DFT results

- polar Pca2₁ ZrO$_{2}$ containing Ca on 3.12% of cation sites together with compensating O-site vacancies on 1.56% of O sites, (111) film, +2% biaxial strain, one Zr$_{31}$CaO$_{63}$ SQS: r2SCAN (remark: not checked against measurements) mean strain-clamped static permittivity, electronic plus ionic 29.0, ε$_{⊥}$ (static, normal to the film plane, fixed strain) 28.5, average high-frequency dielectric constant ε$_{∞}$ 4.95, low-frequency dielectric constant along [100], the long axis, at constant strain 22.8, clamped static relative permittivity along b 30.9, ε$_{33}$^S (static, polar axis c) 33.4
- monoclinic (P21/c) Hf0.5Zr0.5O2 with Ge on 6.25% of the cation sites and uncompensated vacancies on 1.56% of the O sites, stress-free, one quasi-random Hf15Zr15Ge2O63 cell: LDA (remark: not checked against measurements) mean strain-clamped static permittivity, electronic plus ionic 18.5, average high-frequency dielectric constant ε$_{∞}$ 5.20, smallest principal component of the clamped static dielectric tensor 15.7, intermediate principal component of the static permittivity tensor (clamped) 19.0, highest principal component of the static clamped-strain permittivity 20.9
- tetragonal (P42/nmc) Hf0.5Zr0.5O2 with Lu on 18.8% of the cation sites and compensating vacancies on 4.69% of the O sites, stress-free, one quasi-random Hf13Zr13Lu6O61 cell: HSE06 (remark: the same calculation in r2SCAN+rVV10 missed its lab check; the tetragonal cell is distorted, and is tetragonal only on average; nearer to cubic than to tetragonal) mean strain-clamped static permittivity, electronic plus ionic 28.7, smallest principal component of the clamped static dielectric tensor 24.4, intermediate principal component of the static permittivity tensor (clamped) 28.9, highest principal component of the static clamped-strain permittivity 32.7
- monoclinic (P21/c) Hf0.5Zr0.5O2 with Ge on 3.12% of the cation sites and uncompensated vacancies on 1.56% of the O sites, stress-free, one quasi-random Zr16Hf15GeO63 cell: r2SCAN (remark: not checked against measurements) mean strain-clamped static permittivity, electronic plus ionic 18.9, average high-frequency dielectric constant ε$_{∞}$ 4.75, smallest principal component of the clamped static dielectric tensor 15.9, intermediate principal component of the static permittivity tensor (clamped) 19.7, highest principal component of the static clamped-strain permittivity 21.0
- perovskite-phase CaHfO$_{3}$, single-domain P21/m film, (001) orientation, biaxial strain of -3%, a ≤ b in pseudocubic notation, fixed cell at 0 K: PBEsol (remark: not checked against measurements) average static dielectric constant 29.0, out-of-plane static dielectric constant 34.9, static ε$_{r}$ (E ∥ a) 18.6, static dielectric tensor component ε$_{bb}$ 33.5, zero-frequency relative permittivity for E ∥ c 34.9
- orthorhombic Pca2_1 HfO$_{2}$ with Al and Sc on 6.25% and 6.25% of the cation sites and compensating V_O on 3.12% of the O sites, stress-free, Hf$_{28}$Al$_{2}$Sc$_{2}$O$_{62}$ SQS supercell, one configuration: r²SCAN+rVV10 mean strain-clamped static permittivity, electronic plus ionic 31.0, low-frequency dielectric constant along [100], the long axis, at constant strain 19.6, clamped static relative permittivity along b 27.5, ε$_{33}$^S (static, polar axis c) 46.0
- perovskite SrTiO$_{3}$ with 1 Ti replaced by Zn and 2 Sr by La in a supercell of 4 formula units, lowest-energy configuration found, zero stress, space group P1, pseudocubic axes a ≤ b ≤ c, single-domain response at 0 K and constant strain: LDA (remark: the same calculation in r2SCAN+rVV10 missed its lab check; the cell is polar, so this may be a frozen ferroelectric's response; omits the quantum motion that keeps real SrTiO3 non-polar) average static dielectric constant 73.3, static ε$_{r}$ (E ∥ a) 102, static dielectric tensor component ε$_{bb}$ 64.7, zero-frequency relative permittivity for E ∥ c 53.8
- monoclinic (P21/c) Hf0.5Zr0.5O2 with Tb on 12.5% of the cation sites and compensating vacancies on 3.12% of the O sites, stress-free, one quasi-random Hf14Zr14Tb4O62 cell: r2SCAN mean strain-clamped static permittivity, electronic plus ionic 18.8, smallest principal component of the clamped static dielectric tensor 16.2, intermediate principal component of the static permittivity tensor (clamped) 19.3, highest principal component of the static clamped-strain permittivity 20.9
- tetragonal P42/nmc HfO$_{2}$ with Al and Ta substituting 6.25% and 6.25% of the cations, respectively, stress-free, Hf$_{28}$Al$_{2}$Ta$_{2}$O$_{64}$ SQS supercell, one configuration: PBEsol (remark: the same calculation in r2SCAN+rVV10 missed its lab check; the tetragonal cell is distorted, and is tetragonal only on average) mean strain-clamped static permittivity, electronic plus ionic 24.1, smallest principal component of the clamped static dielectric tensor 17.1, intermediate principal component of the static permittivity tensor (clamped) 26.5, highest principal component of the static clamped-strain permittivity 28.6
- Fe-doped tetragonal (P42/nmc) Hf$_{0.5}$Zr$_{0.5}$O$_{2}$ with Fe on 18.8% of cation sites and compensating vacancies on 4.69% of O sites, stress-free, Hf$_{13}$Zr$_{13}$Fe$_{6}$O$_{61}$ SQS supercell, one configuration: r2SCAN (remark: the same calculation in r2SCAN+rVV10 missed its lab check; the tetragonal cell is distorted, and is tetragonal only on average) mean strain-clamped static permittivity, electronic plus ionic 29.6, smallest principal component of the clamped static dielectric tensor 22.4, intermediate principal component of the static permittivity tensor (clamped) 28.8, highest principal component of the static clamped-strain permittivity 37.7
- tetragonal (P42/nmc) Hf0.5Zr0.5O2 with Ga on 6.25% of the cation sites and F on 3.12% of the anion sites, stress-free, one quasi-random Hf15Zr15Ga2O62F2 cell: r2SCAN (remark: the same calculation in r2SCAN+rVV10 missed its lab check; the tetragonal cell is distorted, and is tetragonal only on average; the cell is held, and may deform if free) mean strain-clamped static permittivity, electronic plus ionic 39.6, smallest principal component of the clamped static dielectric tensor 18.7, intermediate principal component of the static permittivity tensor (clamped) 42.2, highest principal component of the static clamped-strain permittivity 57.8
- perovskite superlattice with SrTiO$_{3}$ and LaAlO$_{3}$ layered parallel to the (111) plane, 3 and 1 cation planes in turn, stress-free, space group P1, pseudocubic axes a ≤ b ≤ c, single domain at 0 K and fixed strain: PBEsol (remark: the same calculation in r2SCAN+rVV10 missed its lab check; a very soft mode makes the permittivity uncertain normal to the layers; the cell is polar, so this may be a frozen ferroelectric's response; omits the quantum motion that keeps real SrTiO3 non-polar) average static dielectric constant 72.4, out-of-plane ε$_{s}$ 79.3, static ε$_{r}$ (E ∥ a) 68.7, static dielectric tensor component ε$_{bb}$ 76.7, zero-frequency relative permittivity for E ∥ c 72.0
- tetragonal (P42/nmc) Hf0.25Zr0.75O2 with Ce on 3.12% of the cation sites, stress-free, one quasi-random Zr24Hf7CeO64 cell: PBEsol (remark: the same calculation in r2SCAN+rVV10 missed its lab check) mean strain-clamped static permittivity, electronic plus ionic 55.5, smallest principal component of the clamped static dielectric tensor 20.0, intermediate principal component of the static permittivity tensor (clamped) 71.5, highest principal component of the static clamped-strain permittivity 75.0
- polar orthorhombic (Pca21) ZrO2 with Gd on 6.25% of the cation sites and compensating vacancies on 1.56% of the O sites, stress-free, one quasi-random Zr30Gd2O63 cell: r²SCAN+rVV10 mean strain-clamped static permittivity, electronic plus ionic 26.6, low-frequency dielectric constant along [100], the long axis, at constant strain 21.3, clamped static relative permittivity along b 26.9, ε$_{33}$^S (static, polar axis c) 31.7
- monoclinic P21/c HfO$_{2}$ doped with 6.25% Ti on the cation sites, coherent with the (111) plane of the polar phase at +3% biaxial strain, in its own most stable orientation, one SQS supercell (Hf$_{30}$Ti$_{2}$O$_{64}$): r2SCAN (remark: not checked against measurements) mean strain-clamped static permittivity, electronic plus ionic 20.5, out-of-plane static permittivity at fixed strain, long axis about 55° and twofold axis about 55° from the film normal, with the normal inside the obtuse monoclinic angle 20.8, average high-frequency dielectric constant ε$_{∞}$ 4.79, smallest principal component of the clamped static dielectric tensor 15.9, intermediate principal component of the static permittivity tensor (clamped) 21.6, highest principal component of the static clamped-strain permittivity 24.0
- polar orthorhombic (Pca21) HfO2 with Fe on 6.25% of the cation sites and compensating vacancies on 1.56% of the O sites, stress-free, one quasi-random Hf30Fe2O63 cell: HSE06 mean strain-clamped static permittivity, electronic plus ionic 21.6, low-frequency dielectric constant along [100], the long axis, at constant strain 18.5, clamped static relative permittivity along b 22.8, ε$_{33}$^S (static, polar axis c) 23.4